DFT results

## CsCu3ZrS4 in C2221
HSE06 results
computed minimum direct energy gap: 2.89 eV

## titanium(III) oxide chloride (TiOCl) in Pmmn, #59, transition: Néel
r2SCAN+rVV10 fit to orders, mean field results
mean-field T_N from exchange constants fitted to magnetic orderings: 187 K

## KPd$_3$Br$_7$ in P2, #3
r2SCAN+rVV10 results
computed energy band gap: 1.2 eV

## ThSeS in Pnma
r2SCAN+rVV10 results
total (electronic + ionic) dielectric constant: 24

## KAgV$_2$O$_6$ in C2/c, #15
r²SCAN results
mean atomic volume: 15 Å³ per atom

## VTcCl6 in P-31m
r2SCAN+U+rVV10 results
total magnetic moment per atom: 0.0 μB/atom

## lutetium sesquioxide (Lu$_2$O$_3$) in R$\bar{3}$c, #167, spin polarisation off
PBE results
ΔE$_f$: -3.5 eV per atom
experiment: Lu2O3 (C-type, Ia-3): formation enthalpy -1878 kJ/mol

## tritellurium dichloride (Te$_3$Cl$_2$) in P2$_1$/c, #14
r2SCAN+rVV10 results
total magnetic moment per atom: 0.0 μB/atom

## K$_2$NaZn$_3$P$_3$ in P$\bar{6}$m2, #187
HSE06 results
ΔE$_f$: -0.5 eV per atom

## Ba$_2$PuTaO$_6$ in Fm$\bar{3}$m, #225
r²SCAN results
remark: the magnetic order is undecided
maximum local magnetic moment: 4.26 μB
J$_s$: 0.37 T
energetic preference for ferromagnetism over the lowest-lying alternative ordering: 0.0 meV per magnetic atom

## YFeN$_2$ in P4/nmm, #129
r²SCAN results
total magnetic moment per atom: 0.0 μB/atom

## dicesium neptunate (Cs$_2$NpO$_4$) in I4/mmm, #139
r²SCAN results
ΔE$_f$: -2.7 eV per atom
experiment: formation enthalpy -1788.1 kJ/mol (298.15 K)